## monoclinic hafnium oxide [#14], H–La complex (H_i–La_Hf), charge -1, spin 1/2, about C1 symmetry, nucleus: Hf with 7 O at 2.03 to 2.26 Å and 1 H at 2.37 Å, with the most spin
r²SCAN on HSE06 geometries results
remark: this charge is never the stable one
spin-up minus spin-down electron count in the atom's Voronoi cell: 0.295 electrons

## isolated neutral Zr–Cs atom pair, lowest electronic state found, relative to the separate atoms
scalar-relativistic CCSD(T) results
remark: not checked against measurements
energy relative to the separated atoms at R = 3 Å: -0.219 eV

## monoclinic gallium oxide, Ag incorporated on the Ga sublattice (Ag_Ga), on the Ga site with 6 O neighbours at a mean 2.00 Å, net spin 1 μB at charge +1 and 2 μB at charge 0
HISS results
remark: such barriers missed their lab check, and real ones can be far lower
classical electron trapping barrier from configuration-coordinate potential energy curves, defect charge +1 before capture: 1.49 eV
electron capture barrier from Marcus theory (initial charge state +1): 1.94 eV

## B2 BeTi
r²SCAN + Boltzmann transport with electron-phonon scattering results
remark: this method missed its lab check
phonon-limited electrical resistivity at 295 K: 22.0 μΩ·cm
phonon-limited electron mean free path at 295 K, calculated as ρλ divided by the phonon-limited resistivity: 13.5 nm

## gaseous Te(NH2), name: amidotellurium
ωB97M-V//ωB97X-D3(BJ) results
remark: a ground state's spin is unsure
E(cation, optimized) − E(cation, neutral geometry): -0.03 eV

## (100) facet of HfF4, ligand transfer F* + BBr3 → Br* + BFBr2, which hands Br to a top Hf atom (originally bonded to 6 F), 1.52 nm² cell
HSE06-D3(BJ)//r²SCAN+rVV10 results
remark: not checked against measurements
adsorption energy E_ads prior to reaction, with negative values for exothermic adsorption: -0.61 eV
net reaction energy including product desorption, relative to the separated reactants: -0.48 eV
E(adsorbed products) − E(separated reactants): -0.63 eV
ΔE_des of the gaseous product: 0.15 eV

## surface step SiH2OC(CH3)(CHC(CH3)(O))* → acac* + SiH2* on the Ni/Si-terminated NiSi(111) surface, acac: acetylacetonate
rev-vdW-DF2 results
remark: this method missed its lab check; a lower path, on which other bonds change too, may exist
transition-state energy relative to the adsorbed reactant: 0.98 eV

## Co2ZrSi2 [#139], r2SCAN structure
DFT-HSE06 results
ρ₀λ product along a (constant mean free path approximation): 18.2 ×10⁻¹⁶ Ω m²
product of bulk resistivity and electron mean free path for current along c, with constant mean free path: 9.30 ×10⁻¹⁶ Ω m²
ρ_0λ from the directionally averaged conductivity in the constant-mean-free-path approximation: 13.8 ×10⁻¹⁶ Ω m²

## protolytic elimination of HF from SiF4 + CH3OH to form SiF3OCH3 in the gas phase
r²SCAN-D4//ωB97X-D3(BJ) results
remark: the same calculation in ωB97M-V missed its lab check on activation energies
Δ‡H at 298 K (singlet PES, referenced to separated reactants): 65.8 kJ/mol

## melt-quenched amorphous InGaZnO4 (quench rate 270 K/ps), Ga atom (bonded to 4 O; 3.96 Å from the defect) at an O vacancy (charge 0; the missing O was bonded to 2 In, 1 Ga and 1 Zn; nearest metals Ga at 1.5 Å, Zn at 2.2 Å, In at 2.3 Å, In at 2.8 Å and Ga at 3.3 Å)
HSE06 on r²SCAN geometries results
remark: such values missed their lab check; a learned potential made the glass; the sign means little, as η is near 1
⁷¹Ga quadrupolar coupling constant C_Q: 12.4 MHz

## α-cristobalite SiO2(101) surface with 4.9 single silanols/nm², etch step (*O)3Si(OH) + H2O(g) → (*O)2Si(OH)2 + *OH (H2O breaking the Si-O back bond, with a neighbouring group of the surface as the proton's relay), 1.63 nm² cell
r²SCAN+rVV10 results
remark: charges from the smooth valence density
net Bader charge on the atoms originating from the gas at the transition state: -0.05 e
summed Bader partial charge of the atoms supplied by the gas (after reaction, before product desorption): -0.11 e

## HfO2/SiO2 on Si(001), O atom (bonded to 3 Hf at 2.08 to 2.16 Å; 4.3 Å into the amorphous HfO2 from the SiO2/HfO2 interface nearest the channel's upper face) in a stack
r²SCAN ΔSCF on HSE06 geometries results
remark: atoms' shifts narrowly missed their lab check; one small model of the interface; includes this model's interface dipole
O 1s CLS (ref. mean BE inside a-SiO2 on the upper channel surface): -1.68 eV

## the gas-phase dissociation Co(SiH3)(CO)2 → Co(CO)2 + SiH3
B2GP-PLYP-D3(BJ)//ωB97X-D3(BJ) results
remark: not checked against measurements; the double hybrid and the other functionals disagree; a ground state's spin is unsure; spin-contaminated
BDE(0 K): 1.02 eV

## clean InP (110), reaction Mg(C5H5)2(g) → MgC5H5* + C5H5* (dissociative adsorption; MgC5H5 goes to the In atom and C5H5 to the P atom) at two top atoms that surface each other across a trough (bare In and bare P), 1.47 nm² cell
transition-state theory on r²SCAN+rVV10 results
remark: this method missed its lab check on barriers; a lower path may exist
log10 of the rate coefficient in s⁻¹ for the barrier crossing out of an intermediate at 400 °C: 2.3
log10 of the rate coefficient in s⁻¹ for the barrier crossing out of an intermediate at 550 °C: 4.0
log10 of the rate coefficient in s⁻¹ for the barrier crossing out of an intermediate at 700 °C: 5.2

## AlH2(N(CH3)3)(ads) → AlH(N(CH3)3)(ads) + H(ads) on Al3Ti(110) (Al-terminated)
r²SCAN+rVV10//rev-vdW-DF2 results
remark: the same calculation in rev-vdW-DF2 missed its lab check
transition-state energy relative to the adsorbed reactant: 0.48 eV

## gas-phase reaction TiCl3(NHEt) → TiHCl3 + HN=CHMe
transition-state theory on ωB97M(2)//PBE0-D3(BJ) results
remark: not checked against measurements; the saddle lies below the separated products
log10 of the high-pressure-limit unimolecular rate constant k∞ in s⁻¹ at 200 °C: -8.5
log10 of the high-pressure-limit unimolecular rate constant k∞ in s⁻¹ at 300 °C: -4.8
log10 of the high-pressure-limit unimolecular rate constant k∞ in s⁻¹ at 400 °C: -2.1